First-principles data

compound  system  theory  remark  result
clean Mo(110)  reaction BuSH → C4H9S* + H* (BuSH = butanethiol), cell footprint 1.12 nm²  rev-vdW-DF2//r2SCAN+rVV10  not checked against measurements  reaction energy to the adsorbed products, relative to the separated reactants -3.44 eV
reaction Ru(CF3C(O)CC(CF3)O)(hfac)(CO)2* → Ru(hfac)(CO)2* + CF3C(O)CC(CF3)O* on Ru(0001)  hfac: hexafluoroacetylacetonate  r2SCAN+rVV10//rev-vdW-DF2  this method puts whole depositions too far uphill  reaction energy with each species adsorbed separately -0.65 eV